* Co2NiP6 (space group P21/c): r2SCAN meta-GGA formation energy -0.50 eV per atom
* CsCu<sub>3</sub>S<sub>2</sub> (space group P-3m1): HSE06 hybrid DFT computed least direct gap 3.18 eV, density 3.71 g/cm³, energy above competing phases -65 meV/atom
* NiSi<sub>3</sub>P<sub>4</sub> (space group P-43m): r2SCAN meta-GGA formation energy -0.28 eV per atom
* RaBrF (space group P4/nmm): HSE06 hybrid DFT computed least direct gap 6.01 eV